Calculations on CdTe (shear strain of +3.38% between the [001] and [110] directions) with PBEsol yield a lowest ω_opt(Γ) (< 0 if imaginary) of 140.1 cm-1. Calculations on TiMo3 (Immm, #71) with r2SCAN+D3(BJ)-ATM yield a calculated band gap Eg of 0.00 eV.